Computed values

With LDA, we obtain for C2H8ClN5O (P-1, no. 2) (under uniaxial strain of -3% in the [001] direction) (remark: doubtful) a conduction-band effective mass of 6.07 mₑ.
With LDA, we obtain for MgLa3Ru (Pm-3m, no. 221) ((001)-plane biaxial strain: +1%) a theoretical band gap of 0.00 eV.
With r²SCAN+D3(BJ), we obtain for C14H4S12 (P-1) (at 6 GPa) (remark: doubtful: the cell isn't fully relaxed) a theoretical band gap of 0.70 eV.
Calculations on GeSi2 (P-3m1) (+1.2% biaxial strain in the (0001) plane) with r²SCAN0 yield a theoretical minimum direct band gap of 1.822 eV.
With B3LYP, we obtain for Ga4Al3As7 (R3, no. 146) (remark: doubtful: the result may owe much to the strain of another method's geometry) a theoretical band gap of 2.26 eV.
With PBEsol, we obtain for NaRbLa2O4 (P-6m2) (remark: doubtful) a hole effective mass (harmonic mean over directions) of 1.959 mₑ.
With PBEsol, we obtain for Ti2PtNiSi2 (R3m) (remark: doubtful) a static dielectric constant of 25.9.
With MACE-MPA-0 (machine-learned potential), we obtain for Zr2MnIr2CuAl2 (Fmm2) (+1.5% biaxial strain in the (100) plane) an atomic volume of 15.8 Å^3/atom.
With PET-OMat-S (machine-learned potential), we obtain for CrSb2O6 (P42/mnm, no. 136) a lowest ω_opt(Γ) (< 0 if imaginary) of 68.49 cm^-1.
With r2SCAN, we obtain for SrCoCuGa2 (P4/mmm, no. 123) an atomic volume of 19.4 Å^3/atom.
Calculations on IrRu7 (Fm-3m, no. 225) with MS-B86bl yield a theoretical band gap of 0.00 eV.
Calculations on Al8As7Sb (R3) with TASK yield a hole effective mass (harmonic mean over directions) of 0.275 mₑ and a median optical transition energy E_med of 4.862 eV.
Calculations on SrAg2S2 (I41/amd, no. 141) (under uniaxial strain of +0.75% in the [100] direction) with PBEsol yield a theoretical minimum direct band gap of 1.912 eV.
Calculations on Ba4Al6O12Te (I-43m, no. 217) with MACE-MPA-0 (machine-learned potential) yield a lowest ω_opt(Γ) (< 0 if imaginary) of 55.41 cm^-1.
With PBEsol, we obtain for W3Mo4 (Fmm2, no. 42) (under uniaxial strain of +0.8% in the [001] direction) an atomic volume of 15.6 Å^3/atom.
Calculations on Cu4ZnCdGe2S2Se6 (Cm, no. 8) (at a pressure of 1.5 GPa) with CAM-B3LYP yield a theoretical minimum direct band gap of 3.778 eV.
Calculations on TiNb2Ru4Al (R3m) (R3m order with 25% unlike pairs) with PBEsol yield a density of states within about 0.4 eV of the Fermi energy of 0.578 states/eV per atom, a highest phonon frequency at q = 0 for the cell used in the calculation of 315.9 cm^-1 and a relative energy vs. the R-3m ordering with 100% heteroatomic pairs of 9.347 meV/atom.
With r2SCAN, we obtain for GeSi3C3Sn (P3m1) (-2% uniaxial strain along [0001]) (remark: doubtful) an E(ε) − E(0) of 6.131 meV/atom.
Calculations on Ga2SeS (P21/m) with PBEsol+D3(BJ) yield a theoretical band gap of 1.22 eV.
With r2SCAN, we obtain for Mg3SSe2 (P3m1, no. 156) a hole effective mass (harmonic mean over directions) of 0.850 mₑ.
Calculations on Ta2Nb2Ni5 (Immm, no. 71) with PBEsol yield a lowest ω_opt(Γ) (< 0 if imaginary) of 75.66 cm^-1.
With PET-OMat-S (machine-learned potential), we obtain for FePdSe4 (R-3, no. 148) an atomic volume of 18.3 Å^3/atom.
With TM, we obtain for Rh3Ni (R-3m) (on the lattice of Co3Ni) a net spin moment of 0.09 μ_B/atom.
Calculations on In2Ga2ZnCuO8 (Pm, no. 6) with HSE06 yield a maximum local spin moment of 0.775 Bohr magnetons.